Simulation summary

| formula | theory | remark | thermochemical reaction threshold ΔE(0 K) [eV] |
|---|---|---|---|
| electron-attachment-induced cleavage of vapor-phase SFBr into neutral SF and the atomic bromine anion | r2SCAN-D4//ωB97X-D3(BJ) | not checked against measurements | -0.94 |